Within optB88-vdW//r2SCAN+rVV10, the reaction Mo(PhEt)* + H2 → MoH(PhEt·H)* on amorphous WO3 with 4.1 OH per nm² (a model of tungsten's native oxide), carrying the product of Mo(PhEt)2 → Mo(PhEt)* + PhEt (surface cell area 1.46 nm²) (remark: not checked against measurements; a higher saddle may lie on the way; a lower path may exist; one patch of a glass that a learned potential made; the precursor's own reaction is doubtful) is found to have a barrier height measured from the adsorbed state of 0.57 eV and an apparent activation energy relative to the separated reactants of 0.42 eV.
The reaction MoCl5 → MoCl5* (between the inhibitors) at a full inhibitor layer of butanethiol (bound by BuSH → C4H9S* + ½ H2; 5.9 per nm²), less one molecule per cell, on clean (100) surface of copper (surface cell area 1.01 nm²) was studied in r2SCAN+rVV10 (remark: not checked against measurements; the adsorbed precursor is ionized, so this holds only at about one per cell; the inhibitors move aside, over an unknown barrier; the reference layer relaxed to a lower form; the top may be a constrained point on the way into the layer), where its barrier height measured from the adsorbed state equals 0.47 eV.
The reaction Mo(PhEt)2 → Mo(PhEt)* + PhEt (Mo(PhEt)2 = bis(ethylbenzene)molybdenum) on amorphous MoO$_3$ surface bearing 4.1 OH groups per square nanometer, a model of the native oxide on Mo metal (surface cell area 1.46 nm²) was studied in r2SCAN+rVV10 (remark: this method missed its lab check on barriers; a lower path may exist; from a constrained structure, not a true saddle; one patch of a glass that a learned potential made), where its barrier height measured from the adsorbed state equals 1.05 eV and its apparent activation energy relative to the separated reactants equals -1.66 eV.
The reaction Mo(CO)6 → Mo(CO)5* + CO* at a full inhibitor layer of pyridine (bound by pyridine → C5H4N* + ½ H2; 4.5 per nm²), less one molecule per cell, on bare TiN(100) (1.78 nm² cell) was studied in rev-vdW-DF2//r2SCAN+rVV10 (remark: not checked against measurements; its electronic state is in doubt), where its barrier height measured from the adsorbed state equals 1.34 eV.